Compound; System; Theory; Remark; Result
amorphous InGaZnO4 of low density (5.24 g/cm³); "O atom (bonded to 3 Ga and 1 Zn; to 2 Ga and 1 Zn without the defect; 2.73 Å from the defect) at an O vacancy holding two H (charge 0; as two H on metals; the missing O was bonded to 2 In and 2 Zn; nearest metals In at 1.9 Å, In at 2.2 Å, Zn at 2.3 Å, Zn at 2.3 Å and Ga at 3.4 Å)"; DFT-r2SCAN; "such values missed their lab check; a learned potential made the glass"; "¹⁷O quadrupolar coupling constant C_Q 3.34 MHz; electric field gradient asymmetry parameter 0.87"
amorphous In-Ga-Zn oxide (In:Ga:Zn = 1:3:6); "O atom (bonded to 3 Zn; 2.57 Å from the defect) at interstitial H (charge -1; as a hydroxyl; nearest metals Zn at 2.4 Å, Zn at 2.4 Å, In at 2.6 Å, Zn at 2.7 Å and Zn at 2.7 Å)"; LAK on r²SCAN geometries; "such values missed their lab check; a learned potential made the glass; metals trap two of the electrons, and in HSE06 such forms are almost never as stable as charge +1"; ¹⁷O quadrupolar coupling constant C_Q 3.64 MHz
amorphous In-Ga-Zn-O (In:Ga:Zn = 3:1:2); "O atom (bonded to 2 In and 2 Zn; 3.62 Å from the defect) at an O vacancy (charge 0; the missing O was bonded to 2 In, 1 Ga and 1 Zn; nearest metals In at 1.5 Å, In at 1.7 Å, Ga at 2.3 Å, Zn at 2.9 Å and Ga at 3.4 Å)"; LAK on r²SCAN geometries; "such values missed their lab check; a learned potential made the glass; includes a lasting rearrangement of the glass"; ¹⁷O quadrupolar coupling constant C_Q 2.48 MHz
amorphous In-Ga-Zn-O (In:Ga:Zn = 2:1:2); "O atom (bonded to 3 In; 2.99 Å from the defect) at interstitial H (charge -1; as H on metal; nearest metals Zn at 1.7 Å, In at 1.8 Å, In at 2.4 Å, In at 3.1 Å and Zn at 3.6 Å)"; DFT-r2SCAN; "such values missed their lab check; a learned potential made the glass; usually not the lowest form at this charge"; "¹⁷O quadrupolar coupling constant C_Q 5.26 MHz; electric field gradient asymmetry parameter 0.19"
amorphous In-Ga-Zn oxide (In:Ga:Zn = 3:1:1); "O atom (bonded to 2 In and 1 Zn; to 2 In, 1 Ga and 1 Zn without the defect; 2.18 Å from the defect) at an O vacancy holding one H (charge +1; as H on metal; the missing O was bonded to 2 In, 1 Ga and 1 Zn; nearest metals Ga at 1.9 Å, In at 2.4 Å, In at 2.5 Å, Zn at 2.6 Å and In at 3.4 Å)"; LAK on r²SCAN geometries; "such values missed their lab check; a learned potential made the glass"; ¹⁷O quadrupolar coupling constant C_Q 3.87 MHz
a-In-Ga-O (cation ratio In:Ga = 1:1); "O atom (bonded to 4 In; 2.25 Å from the defect) at an O vacancy (charge +2; the missing O was bonded to 2 In and 1 Ga; nearest metals In at 2.1 Å, In at 2.4 Å, Ga at 2.6 Å, Ga at 3.6 Å and In at 3.7 Å)"; LAK on r²SCAN geometries; "such values missed their lab check; a learned potential made the glass; includes a lasting rearrangement of the glass"; ¹⁷O quadrupolar coupling constant C_Q 1.99 MHz
amorphous In-Ga-Zn-O (In:Ga:Zn = 4:2:3); "O atom (bonded to 4 In; 3.18 Å from the defect) at an O vacancy (charge 0; the missing O was bonded to 2 In, 1 Ga and 1 Zn; nearest metals In at 1.7 Å, Zn at 1.9 Å, In at 2.5 Å, Ga at 2.6 Å and Zn at 3.5 Å)"; LAK on r²SCAN geometries; "such values missed their lab check; a learned potential made the glass; it may ionize in a larger cell"; ¹⁷O quadrupolar coupling constant C_Q 1.40 MHz
amorphous In-Ga-Zn-O (In:Ga:Zn = 2:1:1); "O atom (bonded to 2 In and 2 Ga; 3.49 Å from the defect) at interstitial H (charge +1; as a hydroxyl; nearest metals In at 2.7 Å, In at 2.7 Å, In at 2.8 Å, In at 3.2 Å and Ga at 3.4 Å)"; LAK on r²SCAN geometries; "such values missed their lab check; a learned potential made the glass"; ¹⁷O quadrupolar coupling constant C_Q 3.13 MHz